Computed values

1. Sc4PdNi2Cu [R-3m, No. 166], under biaxial strain of +1% in the (10-10) plane, other dimensions fixed: GAM DOS within ~0.2 eV of EF 0.766 states/eV per atom, energy relative to the unstrained structure 1.924 meV atom⁻¹, average in-plane stress (σxx + σyy)/2 (tensile > 0) 2.060 GPa
2. Mo2RuAl [Immm, No. 71]: DFT (r2SCAN) DOS within ~0.2 eV of EF 0.445 states/eV per atom, ⟨vF⟩ 5.124 10⁵ m/s, orientationally averaged unscreened plasma frequency 5.774 eV, ρ × λ (directional average) 10.21 10⁻¹⁶ Ω m²
3. CuSn3O4 [Amm2], on the lattice of CdSn3O4: r²SCAN+rVV10 DOS within ~0.2 eV of EF 0.242 states/eV per atom
4. fluorite-type PtSn2 [Fm-3m, No. 225]: HSE12s+SOC DOS within ~0.2 eV of EF 0.285 states/eV per atom, ⟨vF⟩ 9.555 10⁵ m/s
5. Ir2InCd [P4/mmm]: MS-PBEl DOS within ~0.2 eV of EF 0.276 states/eV per atom, ⟨vF⟩ 8.424 10⁵ m/s
6. NiAs-type PtSn, biaxially strained by -1.5% in the (0001) plane: DFT (LDA) DOS within ~0.2 eV of EF 0.384 states/eV per atom, ⟨vF⟩ 9.208 10⁵ m/s
7. VWS3Se [P3m1, No. 156]: r²SCAN+D3(BJ) DOS within ~0.2 eV of EF 0.120 states/eV per atom, spin polarization near the Fermi level -67.55 %, highest spin magnetic moment among all atomic sites 0.956 μB
8. Ta2Si [I4/mcm], +2.4% uniaxial strain along [100]: hybrid DFT (HSE06) DOS within ~0.2 eV of EF 0.375 states/eV per atom, energy relative to the unstrained structure 6.369 meV atom⁻¹, uniaxial stress (tension positive) 5.602 GPa
9. Nb5WC3 [P3m1]: rMS-RPBEl (remark: doubtful) DOS within ~0.2 eV of EF 0.375 states/eV per atom
10. Cu2VS4 [P-42m], +1.6% biaxial strain in the (001) plane: r²SCAN+rVV10 DOS within ~0.2 eV of EF 0.767 states/eV per atom
11. MgCdPd3Si [R3m]: DFT (LDA) DOS within ~0.2 eV of EF 0.215 states/eV per atom
12. ZrNb3C2N2 [P4/mmm, No. 123], constrained to the TiNb3C2N2 lattice: r²SCAN+SOC DOS within ~0.2 eV of EF 0.346 states/eV per atom